{"formula": "tetragonal manganese thiogallate", "sg": "P4̄2m", "xc": "DFT-r2SCAN", "largest sphere-integrated spin magnetic moment [Bohr magnetons]": 4.17}
{"formula": "triclinic C₁₈H₁₈CoN₄O₆", "sg": "P1̄", "xc": "r2SCAN+rVV10", "hole effective mass along [101] [m_0]": 23}